A (110)-oriented surface of BaCaZnIn (F-43m) (8.3-Å-thick slab) was studied in PBEsol, where its mean distance to the nearest neighbour equals 3.271 Å, its distance between the film's outermost nuclei equals 5.994 Å and its shortest distance between two atoms equals 3.142 Å.
Within r2SCAN, a (110)-oriented surface of Al₂SiSe (I-42d) (4.0-Å-thick slab) is found to have a mean distance to the nearest neighbour of 2.380 Å, a distance between the film's outermost nuclei of 2.894 Å and a shortest distance between two atoms of 2.372 Å.
Within HSE06, a (11-20)-oriented surface of Al₂B₂P₃As (P3m1) (3.5-Å-thick slab) is found to have a mean distance to the nearest neighbour of 2.036 Å, a distance between the film's outermost nuclei of 2.896 Å and a shortest distance between two atoms of 1.847 Å.
The (100) surface of ScGa (Cmcm) (15.8 Å film) was studied in r2SCAN, where its mean distance to the nearest neighbour equals 2.669 Å, its distance between the film's outermost nuclei equals 13.85 Å and its shortest distance between two atoms equals 2.530 Å.
A (110)-oriented surface of LiCu₂Si (Fm-3m) (4.0-Å-thick slab) was studied in r2SCAN, where its mean distance to the nearest neighbour equals 2.418 Å, its distance between the film's outermost nuclei equals 3.223 Å and its shortest distance between two atoms equals 2.342 Å.
The (001) surface of ZrNbSn (I4/mmm) (15.4 Å film) was studied in r2SCAN, where its mean distance to the nearest neighbour equals 2.874 Å, its distance between the film's outermost nuclei equals 12.43 Å and its shortest distance between two atoms equals 2.860 Å.
Within PBEsol, the (100) surface of BaNiZnAs2 (I-4m2) (6.1 Å film) is found to have a mean distance to the nearest neighbour of 2.544 Å, a distance between the film's outermost nuclei of 4.804 Å and a shortest distance between two atoms of 2.271 Å.
The (010) surface of HfZr3Nb (P-1) (21.0 Å film) was studied in r2SCAN, where its mean distance to the nearest neighbour equals 2.878 Å, its distance between the film's outermost nuclei equals 20.63 Å and its shortest distance between two atoms equals 2.670 Å.